Simulation summary

DFT-LDA predicts that Li₂RbKTe₂ (P4mm, tetragonal) (remark: doubtful) has a hole effective mass (harmonic mean over directions) of 0.706 m_e.
DFT (PBEsol) gives the (010) surface of LaPdZn2Si (Imm2) (8.6 Å film) an E_vac − E_F of 3.52 eV.
DFT (r2SCAN) gives Sn₅Ag₆Ca₃Si (Fmm2, orthorhombic) an average nearest-neighbor distance around Sn (CN = 5) of 2.765 Å.
BLYP predicts that La₂Mg₃Ba(1 1 0) surface (P4/mmm, tetragonal) (11.3 Å film) has a density of electronic states g(E) within roughly 0.2 eV on either side of the Fermi level of 1.132 states/eV per atom.
hybrid DFT (HSE06) gives InLuO₃(0 0 1) surface (Pnma, orthorhombic) (10.8 Å film) a conduction band minimum below the vacuum level of 3.62 eV.
MN15-L predicts that D019 InTi₃ (P6₃/mmc, hexagonal) has a density of electronic states g(E) within roughly 0.4 eV on either side of the Fermi level of 1.052 states/eV per atom.
DFT-LDA predicts that CuNi (R-3m, rhombohedral) has a magnetization M of 0.19 Bohr magnetons per atom.
hybrid DFT (HSE06) predicts that GaO(1 0 0) surface (Immm, orthorhombic) (9.8 Å film) has an E_surf of 1.02 J/m².